Calculated properties

LiLa2ScS5 in Cmc21 was studied in r2SCAN, where its La 5d PDOS per atom integrated over occupied states equals 1.7, its La 4f PDOS per atom integrated over occupied states equals 0.2, its centre of gravity of the occupied La 4f states with respect to the top of the valence band equals -1.66 eV, its Sc 3d PDOS per atom integrated over occupied states equals 1.6, its S 3p PDOS per atom integrated over occupied states equals 4.8 and its centre of gravity of the occupied S 3p states with respect to the top of the valence band equals -2.08 eV. Within r2SCAN+rVV10, Br2F4IrTl2 in C2/m, #12 is found to have a Br 4p PDOS per atom integrated over occupied states of 5.2, a centre of gravity of the occupied Br 4p states with respect to the top of the valence band of -2.53 eV, a F 2p PDOS per atom integrated over occupied states of 5.5 and a centre of gravity of the occupied F 2p states with respect to the top of the valence band of -4.69 eV. AlRu2Sb in Fm-3m, #225 was studied in r2SCAN, where its Sb 5p PDOS per atom integrated over occupied states equals 2.9 and its normalized first moment of the occupied Sb 5p projected density of states about EF equals -5.97 eV. C20H14S2 in P21/c, #14 was studied in r2SCAN+rVV10, where its C 2p PDOS per atom integrated over occupied states equals 3.1, its H 1s PDOS per atom integrated over occupied states equals 0.7, its centre of gravity of the occupied H 1s states with respect to the top of the valence band equals -6.63 eV, its S 3p PDOS per atom integrated over occupied states equals 4.0 and its centre of gravity of the occupied S 3p states with respect to the top of the valence band equals -4.52 eV. Within r2SCAN+U, Br2Ni5O12Se4 in P-1, #2 is found to have an O 2p PDOS per atom integrated over occupied states of 5.0 and a centre of gravity of the occupied O 2p states with respect to the top of the valence band of -3.27 eV. Within r2SCAN, Au2BiGa2 in I4/mmm, #139 is found to have an Au 5d PDOS per atom integrated over occupied states of 9.6, a normalized first moment of the occupied Au 5d projected density of states about EF of -5.22 eV, a Ga 4s PDOS per atom integrated over occupied states of 1.2, a normalized first moment of the occupied Ga 4s projected density of states about EF of -6.49 eV, a Ga 4p PDOS per atom integrated over occupied states of 2.1 and a normalized first moment of the occupied Ga 4p projected density of states about EF of -4.43 eV. La6AuS5 in C2/m was studied in r2SCAN+rVV10, where its La 5d PDOS per atom integrated over occupied states equals 2.1, its La 4f PDOS per atom integrated over occupied states equals 0.2, its normalized first moment of the occupied La 4f projected density of states about EF equals -2.80 eV, its Au 5d PDOS per atom integrated over occupied states equals 9.5, its normalized first moment of the occupied Au 5d projected density of states about EF equals -5.33 eV and its S 3p PDOS per atom integrated over occupied states equals 4.5. AlBiO8V2 in P-3m1, #164 was studied in r2SCAN, where its Bi 6s PDOS per atom integrated over occupied states equals 1.8, its centre of gravity of the occupied Bi 6s states with respect to the top of the valence band equals -8.38 eV, its Bi 6p PDOS per atom integrated over occupied states equals 1.1, its centre of gravity of the occupied Bi 6p states with respect to the top of the valence band equals -3.88 eV, its Al 3p PDOS per atom integrated over occupied states equals 0.6 and its centre of gravity of the occupied Al 3p states with respect to the top of the valence band equals -4.30 eV. Within r2SCAN+rVV10, La2PSb in P4/mmm, #123 is found to have a La 5d PDOS per atom integrated over occupied states of 1.9, a La 4f PDOS per atom integrated over occupied states of 0.2, a normalized first moment of the occupied La 4f projected density of states about EF of -1.16 eV, a Sb 5s PDOS per atom integrated over occupied states of 1.5, a normalized first moment of the occupied Sb 5s projected density of states about EF of -8.47 eV and a Sb 5p PDOS per atom integrated over occupied states of 3.8. NpFe4Al8 in I4/mmm was studied in r2SCAN, where its Al 3p PDOS per atom integrated over occupied states equals 2.2 and its normalized first moment of the occupied Al 3p projected density of states about EF equals -3.71 eV. Within r2SCAN, As2LaPt2 in P4/nmm, #129 is found to have an As 4s PDOS per atom integrated over occupied states of 1.6, a normalized first moment of the occupied As 4s projected density of states about EF of -11.83 eV, an As 4p PDOS per atom integrated over occupied states of 3.5 and a normalized first moment of the occupied As 4p projected density of states about EF of -4.52 eV. Within r2SCAN, CaMg4Au5 in P4/mmm is found to have an Au 5d PDOS per atom integrated over occupied states of 9.8 and a normalized first moment of the occupied Au 5d projected density of states about EF of -4.96 eV. Rb3TiF6 in P-1 was studied in r2SCAN+U, where its Rb 4p PDOS per atom integrated over occupied states equals 6.0, its centre of gravity of the occupied Rb 4p states with respect to the top of the valence band equals -11.54 eV, its Ti 3d PDOS per atom integrated over occupied states equals 2.0, its centre of gravity of the occupied Ti 3d states with respect to the top of the valence band equals -3.66 eV, its F 2p PDOS per atom integrated over occupied states equals 5.7 and its centre of gravity of the occupied F 2p states with respect to the top of the valence band equals -5.53 eV. Ca2Pd in Pnma, #62 was studied in r2SCAN, where its Pd 4d PDOS per atom integrated over occupied states equals 9.7 and its normalized first moment of the occupied Pd 4d projected density of states about EF equals -2.93 eV. Within r2SCAN, Co9PrSi4 in I4/mcm, #140 is found to have a Pr 5d PDOS per atom integrated over occupied states of 2.4, a normalized first moment of the occupied Pr 5d projected density of states about EF of -3.02 eV, a Co 3d PDOS per atom integrated over occupied states of 7.9, a normalized first moment of the occupied Co 3d projected density of states about EF of -2.37 eV, a Si 3p PDOS per atom integrated over occupied states of 3.1 and a normalized first moment of the occupied Si 3p projected density of states about EF of -4.32 eV. AsCaP in C2, #5 was studied in r2SCAN, where its As 4s PDOS per atom integrated over occupied states equals 1.7, its centre of gravity of the occupied As 4s states with respect to the top of the valence band equals -11.06 eV, its As 4p PDOS per atom integrated over occupied states equals 3.8, its centre of gravity of the occupied As 4p states with respect to the top of the valence band equals -3.33 eV, its P 3p PDOS per atom integrated over occupied states equals 3.9 and its centre of gravity of the occupied P 3p states with respect to the top of the valence band equals -3.47 eV.